DFT results

Q: What does rev-vdW-DF2//r2SCAN+rVV10 give for the reaction Cu(SCH3)* → Cu vacancy + Cu(SCH3)(g) at a top Cu atom (originally bonded to 3 Cl) on CuCl(110) facet (A = 1.60 nm² per surface cell) (remark: not checked against measurements; the whole slab distorted, so it may not be the real surface)?
A: The energy required for desorption of the etch product is 3.29 eV.

Q: What does rev-vdW-DF2//r2SCAN+rVV10 give for the reaction ZrH4* → Zr vacancy + ZrH4(g) at a top Zr atom (originally bonded to 6 F) on ZrF4(-111) in the β phase (A = 1.80 nm² per surface cell) (remark: not checked against measurements)?
A: The energy required for desorption of the etch product is 4.08 eV.

Task: estimate the RPBE//r2SCAN+rVV10 result for the reaction AlI* + 2 F* → Al vacancy + AlF2I(g) at a top Al atom (originally bonded to 5 F) on alpha-AlF3(11-20) (A = 1.39 nm² per surface cell) (remark: not checked against measurements).
Answer: energy required for desorption of the etch product 1.94 eV

Task: estimate the HSE06-D3(BJ)//r2SCAN+rVV10 result for the reaction La(CF3COO)* + 2 Cl* → La vacancy + LaCl2(CF3COO)(g) at a top La atom (originally bonded to 8 Cl) on LaCl3(10-10) facet (A = 1.96 nm² per surface cell) (remark: not checked against measurements).
Answer: energy required for desorption of the etch product 5.22 eV

Q: What does ωB97M-V//r2SCAN+rVV10 give for the reaction CdI* + F* → Cd vacancy + CdFI(g) at a top Cd atom (originally bonded to 7 F) on CdF2(111) facet (A = 1.50 nm² per surface cell) (remark: not checked against measurements)?
A: The energy required for desorption of the etch product is 4.59 eV.

Q: What does rev-vdW-DF2//r2SCAN+rVV10 give for the reaction Al(NH2)* + 2 F* → Al vacancy + AlF2(NH2)(g) at a top Al atom (originally bonded to 3 O and 3 F) on fluorinated α-Al2O3(0001) with 15.3×10¹⁴ F/cm² (A = 1.37 nm² per surface cell) (remark: not checked against measurements)?
A: The energy required for desorption of the etch product is 4.11 eV.

Task: estimate the r2SCAN+rVV10 result for the reaction Zr(C2H5)4* → Zr vacancy + Zr(C2H5)4(g) at a top Zr atom (originally bonded to 6 F; already out on the surface, 6.4 Å from its lattice site) on fluorinated monoclinic ZrO2(-111), with 18.0 F per nm² (in a rebuilt form of the surface, 1.33 nm² cell) (remark: not checked against measurements; includes a rearrangement of the surface; the surface has many rebuilt forms, and lower ones may exist; the surface is metastable, as it has a lower form).
Answer: energy required for desorption of the etch product 2.02 eV

Task: estimate the rev-vdW-DF2//r2SCAN+rVV10 result for the reaction Ti(tfac)4* + 4 H* (on O) → Ti vacancy holding 4 H + Ti(tfac)4(g) (tfac = trifluoroacetylacetonate) at a top Ti atom (originally bonded to 5 O) on anatase TiO2(101) without adsorbates (A = 1.55 nm² per surface cell) (remark: not checked against measurements; a state may be metastable; crowded by its periodic images).
Answer: energy required for desorption of the etch product 2.60 eV

Q: What does RPBE//r2SCAN+rVV10 give for the reaction Sn(acnac)* + 3 F* → Sn vacancy + SnF3(acnac)(g) (acnac = 4-iminopent-2-en-2-olate) at a top Sn atom (originally bonded to 5 O and 1 F) on SnO2(110) (rutile, fluorinated, F coverage 9.3 nm⁻²) (A = 1.29 nm² per surface cell) (remark: not checked against measurements; a state may be metastable; sensitive to the slab's thickness)?
A: The energy required for desorption of the etch product is 1.18 eV.

Q: What does ωB97M-V//r2SCAN+rVV10 give for the reaction Hf(C2H5)* + 3 F* → Hf vacancy + HfF3(C2H5)(g) at a top Hf atom (originally bonded to 6 F) on HfF4(-111) facet (A = 1.78 nm² per surface cell) (remark: not checked against measurements)?
A: The energy required for desorption of the etch product is 2.98 eV.

Task: estimate the r2SCAN+rVV10 result for the reaction MgCl2(NMe3)* + 2 H* (on O) → Mg vacancy holding 2 H + MgCl2(NMe3)(g) at a top Mg atom (originally bonded to 5 O) on MgO (100) surface, no adsorbates (A = 1.41 nm² per surface cell) (remark: not checked against measurements; a state may be metastable).
Answer: energy required for desorption of the etch product 2.82 eV

Task: estimate the rev-vdW-DF2//r2SCAN+rVV10 result for the reaction Sn(NMe3)2* + 4 F* → Sn vacancy + SnF4(NMe3)2(g) at a top Sn atom (originally bonded to 6 F) on SnF4(001) facet (A = 1.65 nm² per surface cell) (remark: not checked against measurements; a state may be metastable).
Answer: energy required for desorption of the etch product 2.36 eV

Task: estimate the RPBE//r2SCAN+rVV10 result for the reaction Zn(tfac)* + Cl* → Zn vacancy + ZnCl(tfac)(g) (tfac = trifluoroacetylacetonate) at a top Zn atom (originally bonded to 4 Cl) on δ-ZnCl2(100) (1.82 nm² cell) (remark: not checked against measurements).
Answer: energy required for desorption of the etch product 0.40 eV

Task: estimate the r2SCAN+rVV10 result for the reaction Ni(OCH3)* + F* → Ni vacancy + NiF(OCH3)(g) at a top Ni atom (originally bonded to 5 F) on NiF2(110) (1.20 nm² cell) (remark: not checked against measurements).
Answer: energy required for desorption of the etch product 5.74 eV

Task: estimate the ωB97M-V//r2SCAN+rVV10 result for the reaction GaH2* + F* → Ga vacancy + GaH2F(g) at a top Ga atom (originally bonded to 5 F) on fivefold site of GaF3(01-12) (A = 2.01 nm² per surface cell) (remark: not checked against measurements; a state may be metastable).
Answer: energy required for desorption of the etch product 2.81 eV

Task: estimate the HSE06-D3(BJ)//r2SCAN+rVV10 result for the reaction Ni(NMe2)2* → Ni(NMe2)2(g) at the added Ni atom (originally bonded to 4 Cl) on NiCl2(10-14) with one added NiCl2 unit (1.44 nm² cell) (remark: not checked against measurements; its electronic state is in doubt).
Answer: energy required for desorption of the etch product 2.44 eV